Computed values

- C₃Ge₂S₃SiZn₃ [P31m, No. 157], P31m order with 33% unlike pairs: PET-OMat-S (machine-learned potential) energy difference ΔE with respect to the P31m arrangement having 67% dissimilar-atom pairs 5.934 meV atom⁻¹